Crystal & Symmetry & Case & Functional & Wave-like tunneling fraction of κL at 300 K from the Boltzmann transport equation with a machine learning potential [%] & Four-phonon scattering fraction for heat-carrying phonons at 300 K (BTE, MLIP) [%] & κ-weighted median phonon MFP (MLIP, BTE, 300 K) [nm] & MLIP lattice thermal conductivity in the a direction at 300 K from the phonon BTE [W/(m K)] & BTE-calculated LTC along the b axis at 300 K using a machine-learning force field (MLFF) [W/(m K)] & Lattice contribution to the c-axis thermal conductivity at 300 K from Boltzmann transport theory with a machine learning potential (MLP) [W/(m K)] \\
\hline
ZnBe2O3 & Cmc21 & temperature: 300 & Boltzmann equation in PET-MAD, on a structure that the potential relaxed and DFT didn't & 1.34 & 4.4 & 183.9 & 24.04 & 30.82 & 31.13 \\